cyclo[CH(SiI2)CHCHCHCH] adsorbed on a Sc/Si-terminated ScSi(010) slab (axes c < a < b) was studied in rev-vdW-DF2 (remark: some starts fell apart, so it may be short-lived), where its longest intra-adsorbate C-C bond length equals 1.50 Å.